{"compound": "loss of one Cl atom from adsorbed AlCl₂I to the surface, forming AlClI* and Cl*, on Al-terminated NiAl(100)", "method": "harmonic transition-state theory on RPBE//rev-vdW-DF2", "log10 of the forward rate constant in s⁻¹ (200 °C)": 10.4, "log10 of the forward rate constant in s⁻¹ (300 °C)": 10.8, "log10 of the forward rate constant in s⁻¹ (400 °C)": 11.2, "log10 of the backward rate constant in s⁻¹ (300 °C, per site at unit coverages)": 9.6, "log10 of the reaction probability per collision from the gas (300 °C)": 0.0}